## F$_{12}$Fe$_{3}$MnSn$_{2}$ (space group C2, monoclinic)
PBEsol results
atomic volume: 14.3 Å^3/atom

## Mo$_{3}$S$_{6}$Se$_{2}$V (space group P$\bar{6}$m2, hexagonal), neutral Se monovacancy, relative to the pure elements, supercell of 36 atoms
r2SCAN+rVV10 results
formation enthalpy: 1.49 eV